Computed values

YAsTe in Pnma, [001]–[100] shear strain: +1.5%; DFT-r2SCAN (remark: doubtful: the cells may differ in a second way, such as a distortion that only some of them made, so their differences needn't come from the stated change); reflectance at 589 nm 40.24 %; refractive index at 589 nm 3.562; extinction coefficient at 589 nm 1.741; refractive index at 193 nm 1.418; extinction coefficient at 193 nm 2.208
lead iron tantalate in P4/mmm, (110) in-plane biaxial strain of -3.6%; DFT-r2SCAN (remark: not the ground state); reflectance at 589 nm 22.28 %; refractive index at 589 nm 2.787; refractive index at 193 nm 2.232; extinction coefficient at 193 nm 1.989
Ni4Rh5Zn in P4/mmm; DFT-r2SCAN; reflectance at 589 nm 73.12 %; refractive index at 193 nm 1.037
Zn2SnPbTe4 in P3m1; DFT-PBEsol; reflectance at 589 nm 34.59 %; refractive index at 589 nm 3.468; extinction coefficient at 589 nm 1.117; refractive index at 193 nm 1.064; extinction coefficient at 193 nm 1.977
TiSe in Pnma, -1.2% biaxial strain in the (001) plane; DFT-r2SCAN; reflectance at 589 nm 47.78 %; refractive index at 589 nm 2.886; extinction coefficient at 589 nm 2.647; refractive index at 193 nm 2.184; extinction coefficient at 193 nm 2.155
Cu3LiNaKP2 in R3m; DFT-HSE06 (remark: doubtful); reflectance at 589 nm 41.03 %; extinction coefficient at 589 nm 1.173
V3B2 in P4/mbm; vdW-DF-cx; reflectance at 589 nm 53.63 %; refractive index at 589 nm 3.839; extinction coefficient at 589 nm 3.115; refractive index at 193 nm 1.347; extinction coefficient at 193 nm 2.496
V4Mo3Ru in P4/mmm; DFT-r2SCAN; reflectance at 589 nm 61.98 %; refractive index at 589 nm 3.773; extinction coefficient at 589 nm 4.113; refractive index at 193 nm 0.812; extinction coefficient at 193 nm 2.901
Mg2Sr2SiGe in Pmc21; DFT-PBEsol; reflectance at 589 nm 57.77 %; extinction coefficient at 589 nm 3.588; refractive index at 193 nm 0.720; extinction coefficient at 193 nm 1.728
Si2Se3 in P-31m; LAK; reflectance at 589 nm 30.78 %; refractive index at 589 nm 3.441; extinction coefficient at 589 nm 0.404; refractive index at 193 nm 2.097; extinction coefficient at 193 nm 2.497
Al6NbTi in Cmme, pressurized to 8 GPa; LAK; reflectance at 589 nm 52.01 %; extinction coefficient at 589 nm 2.612; refractive index at 193 nm 1.704; extinction coefficient at 193 nm 3.293
MgZn3S4 in Cmmm; DFT-PBEsol; reflectance at 589 nm 29.11 %; refractive index at 589 nm 3.342; extinction coefficient at 589 nm 0.061; refractive index at 193 nm 1.808; extinction coefficient at 193 nm 2.273
Ga2Co4WMg in P4/mmm; vdW-DF-cx; reflectance at 589 nm 52.24 %; refractive index at 589 nm 3.922; extinction coefficient at 589 nm 2.936; refractive index at 193 nm 1.876; extinction coefficient at 193 nm 2.389
indium antimonide in Cmcm, pressurized to 2 GPa; DFT-PBEsol; reflectance at 589 nm 78.39 %; refractive index at 589 nm 2.839; extinction coefficient at 589 nm 6.148; refractive index at 193 nm 0.506; extinction coefficient at 193 nm 2.255; vs experiment: InSb (zincblende, F-43m) at ambient pressure: refractive index 4 (300 K)
Co5Sc4Mg in P4/mmm; DFT-r2SCAN; reflectance at 589 nm 41.23 %; refractive index at 589 nm 2.229; extinction coefficient at 589 nm 2.178; refractive index at 193 nm 0.784; extinction coefficient at 193 nm 2.148
Ni6Pt2LaCaB2 in P6/mmm; TPSS; reflectance at 589 nm 57.00 %; refractive index at 589 nm 3.422; extinction coefficient at 589 nm 3.504; refractive index at 193 nm 1.380; extinction coefficient at 193 nm 1.758
Au5Sn in R32, +4.5% shear strain between [0001] and [1-100]; revTPSS; reflectance at 589 nm 70.56 %; refractive index at 589 nm 1.739; extinction coefficient at 589 nm 4.016; refractive index at 193 nm 1.563; extinction coefficient at 193 nm 1.685
HgGeSe in P3m1; r2SCAN+rVV10; reflectance at 589 nm 48.24 %; refractive index at 589 nm 4.456; extinction coefficient at 589 nm 2.161; refractive index at 193 nm 0.761; extinction coefficient at 193 nm 1.970
TaTiGe in P4/nmm; DFT-r2SCAN; reflectance at 589 nm 51.71 %; refractive index at 589 nm 3.602; extinction coefficient at 589 nm 2.943; refractive index at 193 nm 2.029; extinction coefficient at 193 nm 2.391
cadmium germanium phosphide in P-4m2; DFT-PBEsol; reflectance at 589 nm 32.45 %; refractive index at 589 nm 3.500; extinction coefficient at 589 nm 0.691; refractive index at 193 nm 1.268; extinction coefficient at 193 nm 2.482; vs experiment: CdGeP2 (chalcopyrite, I-42d): refractive index 3.15 (at 10600 nm)
BaLuCuCoO5 in P4mm; DFT-PBEsol (remark: doubtful: two programs disagree under PBEsol); reflectance at 589 nm 34.99 %; extinction coefficient at 589 nm 1.805
Sr2TiPtO6 in Fm-3m; DFT-PBEsol (remark: doubtful: two programs disagree under PBEsol); reflectance at 589 nm 23.21 %
MnAgS2 in P63/mmc; DFT-PBEsol; reflectance at 589 nm 38.90 %; refractive index at 589 nm 3.139; extinction coefficient at 589 nm 1.849; refractive index at 193 nm 1.350; extinction coefficient at 193 nm 1.403
Sn2CrHf6 in P-62m, (10-10) in-plane biaxial strain of +3.6%; DFT-r2SCAN; reflectance at 589 nm 49.43 %; refractive index at 589 nm 3.295; refractive index at 193 nm 1.689; extinction coefficient at 193 nm 2.125
CrTa3Zr2 in R-3m; LAK; reflectance at 589 nm 56.97 %; refractive index at 589 nm 3.724; extinction coefficient at 589 nm 3.508; refractive index at 193 nm 1.504; extinction coefficient at 193 nm 2.553
NiIrCa in Imma; DFT-r2SCAN; reflectance at 589 nm 64.79 %; refractive index at 589 nm 2.361; extinction coefficient at 589 nm 3.940; refractive index at 193 nm 1.364; extinction coefficient at 193 nm 1.733
GaCdTiMg in Pmmm; DFT-r2SCAN; reflectance at 589 nm 48.25 %; refractive index at 589 nm 3.289; extinction coefficient at 589 nm 2.651; refractive index at 193 nm 0.720; extinction coefficient at 193 nm 2.538
3R graphite (carbon); DFT-r2SCAN; reflectance at 589 nm 27.26 %; refractive index at 589 nm 2.519; extinction coefficient at 589 nm 1.212; refractive index at 193 nm 0.833; extinction coefficient at 193 nm 0.636; vs experiment: C (diamond, Fd-3m): refractive index 2.4 (293 K)
Pb4GeS5 in I4, biaxially strained by -2.4% in the (001) plane, cell otherwise fixed; DFT-PBEsol; reflectance at 589 nm 50.41 %; refractive index at 589 nm 5.095; extinction coefficient at 589 nm 1.987; refractive index at 193 nm 1.087; extinction coefficient at 193 nm 1.847
ZnSn2PbTe4 in Pmm2, pressurized to 1 GPa; DFT-PBEsol; reflectance at 589 nm 68.05 %; refractive index at 589 nm 4.120; extinction coefficient at 589 nm 5.036; refractive index at 193 nm 1.244; extinction coefficient at 193 nm 2.037
Zn2Cd2MgO5 in C2221; DFT-HSE06; reflectance at 589 nm 15.52 %; refractive index at 589 nm 2.297; extinction coefficient at 589 nm 0.072; refractive index at 193 nm 1.864; extinction coefficient at 193 nm 0.440
YbLaH2O4 in Pm, biaxially strained by -2.4% in the (100) plane, cell otherwise fixed; HSE06+BSE; reflectance at 589 nm 11.45 %; refractive index at 589 nm 2.023